{"compound": "In5As3Se3", "space_group": "Pmm2", "system": "neutral Se vacancy, Se-rich", "method": "r2SCAN meta-GGA", "formation energy [eV]": 1.45}
{"compound": "NaV2O4", "space_group": "Pnma", "system": "neutral O vacancy (Vac_O), O-rich conditions", "method": "r2SCAN meta-GGA", "formation energy [eV]": 4.70}